Calculated properties

Task: estimate the r2SCAN result for a La vacancy adjacent to an Y substitutional on La (VLa–YLa) in A-type La2O3 (defect charge of -3).
Answer: atoms-in-molecules (AIM) charge of one oxygen atom 1.4 Å from the defect's center -1.35 e, atoms-in-molecules (AIM) charge of one oxygen atom 2.1 Å from the defect's center -1.40 e, average Bader charge of 2 O atoms 3.1 Å from the defect center -1.39 e, average Bader charge of 2 La atoms 3.2 Å from the defect center 2.07 e, atoms-in-molecules (AIM) charge of one oxygen atom 3.2 Å from the defect's center -1.33 e and atoms-in-molecules (AIM) charge of one oxygen atom 3.3 Å from the defect's center -1.33 e